Simulation summary

When a (001) slab of columbite titanium dioxide (7.3 Å slab) is calculated with Buckingham (force field), the surface energy σ is 1.89 J/m². When TiO2 (rutile, P42/mnm) is measured, the mean surface energy is 2.2 J/m² (surface enthalpy).
When a (100) slab of tetragonal lithium calcium germanate in I-42m, #121 (7.7 Å slab) is calculated with MACE-MPA-0 (machine-learned potential), the surface energy σ is 1.03 J/m².
We ran MACE-MPA-0 (machine-learned potential) on a (110) slab of cubic VNiSi in F-43m, #216 (7.7 Å slab) and found that its surface energy σ is 1.95 J/m².
When a (11-20) slab of trigonal ordered Cd0.5Hg0.5Se0.5Te0.5 in P3m1, #156 (4.5 Å slab) is calculated with SevenNet-0 (machine-learned potential), the surface energy σ is 0.07 J/m².
When a (010) slab of orthorhombic CoNiGe2 in Pmc2_1, #26 (11.9 Å slab) is calculated with PET-OMat-S (machine-learned potential), the surface energy σ is 1.77 J/m².
When a (110) slab of fluorite-type scandium dihydride (10.0 Å slab) is calculated with GGA-PBEsol, the surface energy σ is 1.42 J/m².
We ran MACE-MPA-0 (machine-learned potential) on the (110) surface of NiZnSb in F-43m (4.1 Å film) and found that its surface energy σ is 0.79 J/m².
When the (11-20) surface of K2PtC2 in P-3m1 (12.7 Å film) is calculated with MACE-MPA-0 (machine-learned potential), the surface energy σ is 0.34 J/m².
We ran GGA-PBEsol on a (111) slab of cubic nickel disilicide in Fm-3m, #225 (6.2 Å slab) and found that its surface energy σ is 1.25 J/m².
We ran GGA-PBEsol on a (010) slab of orthorhombic ordered Sn0.5Si0.5O2 in Cmmm, #65 (9.7 Å slab) and found that its surface energy σ is 1.35 J/m².
When a (100) slab of orthorhombic ruthenium diboride (14.2 Å slab) is calculated with GGA-PBE (remark: doubtful: it includes the strain energy of another functional's geometry), the surface energy σ is 2.56 J/m².
When a (110) slab of chalcopyrite copper indium sulfide in I-42d, #122 (5.9 Å slab) is calculated with GGA-PBEsol (remark: doubtful: it includes the strain energy of another functional's geometry), the surface energy σ is 0.58 J/m².